Nb6CoRh [P-4m2, #115] / MACE-MPA-0 (machine-learned potential) / Voigt–Reuss–Hill shear modulus: 75.06 GPa / Young's modulus E in the Hill approximation: 199.7 GPa / elastic stiffness constant C11: 341.4 GPa / elastic stiffness constant C12: 125.6 GPa / elastic stiffness constant C13: 125.3 GPa / elastic stiffness constant C33: 331.4 GPa
BaCa4Bi2O2 [Pmm2, #25] / GGA-PBEsol / Voigt–Reuss–Hill shear modulus: 23.23 GPa / Young's modulus E in the Hill approximation: 60.30 GPa / Poisson's ratio (Hill): 0.298 / aggregate compressional wave velocity VP: 3.879 km s⁻¹ / isotropic aggregate VS: 2.081 km s⁻¹
C15 ScNi2 / MACE-MPA-0 (machine-learned potential) / Voigt–Reuss–Hill shear modulus: 63.68 GPa / Young's modulus E in the Hill approximation: 165.0 GPa / elastic stiffness constant C11: 199.8 GPa / elastic stiffness constant C12: 101.6 GPa / elastic stiffness constant C44: 75.78 GPa / Poisson's ratio (Hill): 0.295
TiNb2Si2C5 [P3m1] / PET-OMat-S (machine-learned potential) / Voigt–Reuss–Hill shear modulus: 53.72 GPa / Young's modulus E in the Hill approximation: 146.6 GPa / elastic stiffness constant C11: 299.6 GPa / elastic stiffness constant C12: 112.9 GPa / elastic stiffness constant C13: 122.0 GPa / elastic stiffness constant C33: 313.0 GPa